First-principles data

| formula | space group | system | method | remark | result |
|---|---|---|---|---|---|
| HfNbCo2Si2 | Pmc21 | - | DFT (PBEsol) | - | density of states within about 0.4 eV of the Fermi level 0.623 states/eV per atom |
| copper(II) aluminate spinel | - | - | r2SCAN+D3(BJ) | - | density of states within about 0.4 eV of the Fermi level 0.422 states/eV per atom; spin polarisation near the Fermi level -96.64 %; largest spin moment on one atom 0.667 μB |
| HfW2TiO8 | Cmmm | - | DFT-LDA | - | density of states within about 0.4 eV of the Fermi level 0.398 states/eV per atom |
| TiV2NbO8 | Cmm2 | - | DFT (PBE) | - | density of states within about 0.4 eV of the Fermi level 0.373 states/eV per atom; spin polarisation near the Fermi level 91.56 % |
| HfW2Mo3N6 | P-3m1 | 8 GPa | revPBE | - | density of states within about 0.4 eV of the Fermi level 0.383 states/eV per atom |
| Mo4Se3Te5 | Pm | uniaxial strain ∥ [010]: +3% | DFT-LDA | doubtful: the average over energy may be far from the value at the Fermi level itself, and can even change the other way | density of states within about 0.4 eV of the Fermi level 0.386 states/eV per atom |
| NbWMo2S8 | Imm2 | +1.5% (010) biaxial strain | GFN1-xTB (tight binding) | - | density of states within about 0.4 eV of the Fermi level 0.315 states/eV per atom |
| Ga5AlAs3Sb3 | R3 | - | DFT (PBE) | - | density of states within about 0.4 eV of the Fermi level 0.042 states/eV per atom |
| ZrTi7N8 | P2/m | - | LAK | - | density of states within about 0.4 eV of the Fermi level 0.385 states/eV per atom |
| AlBAs2 | P-6m2 | - | PBE+D3(BJ) | - | density of states within about 0.4 eV of the Fermi level 0.372 states/eV per atom |
| HfZrTi2Cr8 | P3m1 | - | r2SCAN+rVV10 | - | density of states within about 0.4 eV of the Fermi level 0.743 states/eV per atom |
| NbMo7N8 | P3m1 | -3% [0001] uniaxial strain, lateral dimensions fixed | DFT (PBE) | - | density of states within about 0.4 eV of the Fermi level 0.418 states/eV per atom; energy relative to the unstrained cell 22.45 meV/atom; uniaxial stress, positive in tension -23.69 GPa |